Calculated properties

According to HSE06+D3, sulfur (S) in Cmcm (at p = 6 GPa) has a largest S–ligand distance in the first coordination shell of 1.851 Å and a change in cell volume of -24.76 %.